First-principles data

BaPt₃P₂ (C2/m, monoclinic) by r²SCAN => single-crystal elastic constant C11 141 GPa, single-crystal elastic constant C12 57.6 GPa, single-crystal elastic constant C13 99.8 GPa, single-crystal elastic constant C22 212 GPa, single-crystal elastic constant C23 110 GPa, single-crystal elastic constant C33 219 GPa
Mn₂TiSe₆ (C2/m, monoclinic) by r²SCAN+rVV10 => single-crystal elastic constant C44 27.9 GPa, single-crystal elastic constant C55 26.7 GPa, single-crystal elastic constant C66 20.6 GPa, single-crystal elastic constant C15 10.2 GPa, single-crystal elastic constant C25 3.5 GPa, single-crystal elastic constant C35 21.3 GPa
C₆H₈CdCl₂N₂ (P2₁/m, monoclinic) by r²SCAN+rVV10 => single-crystal elastic constant C11 31.4 GPa, single-crystal elastic constant C12 10.2 GPa, single-crystal elastic constant C13 15.8 GPa, single-crystal elastic constant C22 34.5 GPa, single-crystal elastic constant C23 8.5 GPa, single-crystal elastic constant C33 28.2 GPa
Sc₃SiN (Cmcm, orthorhombic) by r²SCAN => single-crystal elastic constant C44 95.5 GPa, single-crystal elastic constant C55 93.9 GPa, single-crystal elastic constant C66 94.4 GPa